Ru(acac)2 adsorbed on Al-terminated RuAl(100) precovered with 13.6 O per nm², 1.61 nm² cell, acac: acetylacetonate | optB88-vdW//rev-vdW-DF2 (remark: the same calculation in rev-vdW-DF2 missed its lab check on clean surfaces; the surface itself rearranges; the layer rearranges into a lower form than its reference; an adsorbed state may be short-lived; the layer has a lower arrangement that the search missed; the search may have missed a lower arrangement of the layer; may include a further rebuilding of the surface; the clean surface was searched harder than the layer) | change in adsorption energy from the clean surface (positive if weaker) 3.70 eV
SiH4 adsorbed on Si-terminated NbSi2(10-12) precovered with 9.1 Cl per nm², 1.53 nm² cell | rev-vdW-DF2 (remark: this method missed its lab check on clean surfaces; the surface itself rearranges; an adsorbed state may be short-lived; the layer has a lower arrangement that the search missed; the search may have missed a lower arrangement of the layer; may include a further rebuilding of the surface) | adsorption energy (negative if bound) -0.26 eV
Si(OEt)4 adsorbed on amorphous HfO2 with 6.7 F per nm², coverage 0.84 per nm², intact | HSE06-D3//r2SCAN+rVV10 (remark: not checked against measurements; one small patch, and a learned potential made the glass; the surface is metastable, as it has a lower form) | adsorption energy (negative if bound) -2.40 eV
clean (0001) surface of ruthenium, band of the rock of CH3 bonded to C (mixed with the antisymmetric N-C stretch of CH bonded to two C and N; the highest in wavenumber of 5 such; 2 modes per cell) at the reacting site after the step SiH3(NiPr2) → SiH3* + NiPr2*, 1.0 nm² cell | r2SCAN+rVV10 (remark: the product may have lower forms) | share of the named motion in the band 50 %
clean (111) surface of copper, Pt atom (in C8H13Pt; bonded to 7 C, and to 3 Cu of the surface) of the adsorbed product of the step Pt(MeCp)Me3 → Pt(MeCp)Me2* + Me*, coverage 1.14 per nm² | RPBE ΔSCF on r2SCAN+rVV10 geometries (remark: its lab check passed, but had no case like this; its calibration, in a metal, may not carry over; the product may have lower forms; less sure for a transition metal in a compound) | core-level Pt 4f7/2 binding energy (from the Fermi level, calibrated to one measured line) 72.50 eV
isolated Fe atom adsorbed on the basal plane of single-layer 1T-SnS2 | transition-state theory on r2SCAN+rVV10 (remark: this method missed its lab check on barriers; the search for paths was incomplete; may depend on the cell and k-mesh) | rate per path of hopping in the easiest direction (25 °C) 0.23 s⁻¹ | rate per path of hopping in the easiest direction (100 °C) 120 s⁻¹ | rate per path of hopping in the easiest direction (250 °C) 140000 s⁻¹ | rate per path of hopping in the easiest direction (400 °C) 7.2e+06 s⁻¹
amorphous InGaZnO_x (In/Ga/Zn molar ratio 2/1/2), O atom (bonded to 3 In and 1 Zn; 3.87 Å from the defect) at an O vacancy holding one H (charge -1; as H on metal; the missing O was bonded to 3 In and 1 Zn; nearest metals In at 1.8 Å, In at 2.2 Å, Zn at 2.2 Å, In at 2.3 Å and Zn at 3.7 Å) | HSE06 on r2SCAN geometries (remark: such values missed their lab check; a learned potential made the glass; it may ionize in a larger cell; metals trap two of the electrons, and in HSE06 such forms are almost never as stable as charge +1; the sign means little, as η is near 1) | quadrupole coupling C_Q of ¹⁷O 2.31 MHz
amorphous InGaZnO_x (In/Ga/Zn molar ratio 1/1/2), O atom (neighbours Ga at 1.93 Å (which has 4 O), Zn at 1.97 Å (3 O), Zn at 1.99 Å (4 O), Zn at 2.05 Å (4 O); 2.57 Å from the defect) at an O vacancy holding one H (charge +1; as H on metal; the missing O was bonded to 2 In and 2 Zn; nearest metals Zn at 1.7 Å, In at 2.2 Å, In at 2.5 Å, Zn at 2.7 Å and Ga at 3.2 Å) | DFT (r2SCAN) (remark: not checked against measurements; a learned potential made the glass; without the cell's charged background, about 0.2 eV higher per unit of positive charge; with the core hole its sign may differ) | initial-state O 1s binding-energy shift (relative to its element's mean in the defect-free film) 0.92 eV | initial-state O 1s binding-energy shift (relative to the same atom without the defect) 0.47 eV
monoclinic ZrO2 (space group P21/c), Bi on Zr's site, net spin 0 μB at charge +1 and 1 μB at charge 0 | r2SCAN + one-dimensional multiphonon theory with HSE06 coupling (remark: one charge is never the lowest (negative U); the host also self-traps holes; other routes probably dominate; depends on where the coupling is taken; such values missed their lab check badly, and real capture can be far faster) | direct multiphonon capture cross-section at 300 K (hole capture at charge 0) 7.2e-18 cm²
amorphous In2O3, reaction In-O + H2 → In-H + H-O of one molecule with one In-O bond, at one 2.23 Å bond picked as typical, with the attacked In bonded to 6 O, and the leaving O to 4 In at angles of 101°, 103° and 114° to the bond | r2SCAN on r2SCAN+rVV10 geometries (remark: the same calculation in r2SCAN+rVV10 missed its lab check on reaction energies; a learned potential made the glass; other bonds change too; the search is unsure in glasses with a metal; reducing the cations instead may be far more favourable) | reaction energy (from the free gas and the empty glass, negative if favourable) 1.14 eV
rutile SnO2 (space group P42/mnm), Si on O's site | DFT (r2SCAN) | unpaired electrons (charge +6) 0.0 | unpaired electrons (charge +5) 1 | unpaired electrons (charge +4) 0.0 | local moment on the Si atom (charge +5, in its PAW sphere) 0.00 μB
hydrogenated amorphous carbon (a-C:H) with 36% H (modelled as C96H54), reaction C=C + HBr → C(Br)-CH of one molecule with one C=C bond, at one 1.34 Å bond picked as typical, with the attacked C bonded to 1 H and 2 C, and the double bond's other C to 3 C at angles of 114° and 123° to the bond | PBE0-D3(BJ) on r2SCAN+rVV10 geometries (remark: not checked against measurements; the glass is a bond-switching model; other bonds change too; the molecule is no longer intact at the start) | energy of the molecule beside the bond before it reacts (relative to the free gas and the empty glass) 0.22 eV